First-principles data

crystal	space group	functional	volume [Å³ per atom]
rhombohedral Ti₂MoFe₆	R3̄m, rhombohedral	PBEsol	12
triclinic CuCoF₃	P1̄, triclinic	r²SCAN+U	12
trigonal PtHfTeSe₆	P3m1, trigonal	r²SCAN+rVV10	25
orthorhombic WSi₃	Pmma, orthorhombic	r2SCAN	16
rhombohedral NiNbN₂	R3̄m, rhombohedral	PBEsol	12
hexagonal V₄CrRh	P6₃/mmc, hexagonal	r2SCAN	13
orthorhombic ZrTi₂Ni₃As	Cmcm, orthorhombic	r2SCAN	15
SrCuCrF6	P212121	r²SCAN+U	14